First-principles data

HSE06 run on α-molybdic anhydride, O-site Se (Se(O)), substitutional on Wyckoff letter c (multiplicity 4), molybdenum coordination number 1, mean neighbour distance 1.67 Å finished: d_min(Se–O), q = +6 = 1.67 Å, displacement of Se from the lattice site in charge state +6 = 1.23 Å, d_min(Se–O), q = +4 = 1.77 Å, displacement of Se from the lattice site in charge state +4 = 0.66 Å, d_min(Se–O), q = +3 = 1.78 Å, displacement of Se from the lattice site in charge state +3 = 0.67 Å